Simulation summary

When B on C's site next to O on C's site in 3C-SiC (space group F-43m) (in its lowest form at each charge) is calculated with HSE (remark: not checked against measurements), the V_rel (q = +1, EF = VBM) is 3.7 Å^3, the relaxation volume for q = +1, EF at the CBM is 3.3 Å^3, the minimum dE_f/dε over defect orientations for biaxial tensile strain in the (001) plane, q = +1, EF at the VBM is -82 meV/%, the maximum dE_f/dε over defect orientations for biaxial tensile strain in the (001) plane, q = +1, EF at the VBM is -48 meV/%, the dE_f/dε for uniaxial stress ∥ [110] (ε > 0 in tension, q = +1, EF = E_VBM, min. over orientations) is -63 meV/% and the formation energy change per unit tensile strain under [110] uniaxial stress, highest value over orientations, q = +1, EF at the valence band maximum is -18 meV/%. We ran r²SCAN on a hafnium vacancy (VHf) in monoclinic HfO₂ (space group P2₁/c, no. 14) (energetically preferred configuration in each charge state) (remark: a doubtful state; not checked against measurements) and found that its V_rel (q = -4, EF = VBM) is 10.9 Å^3, its relaxation volume for q = -4, EF at the CBM is 7.4 Å^3, its ∂E^f/∂ε_biax, (001) plane, tensile ε > 0, q = -4, EF = VBM is -259 meV/% and its dE_f/dε (uniaxial stress ∥ [100], tensile ε > 0, q = -4, EF = E_VBM) is -201 meV/%.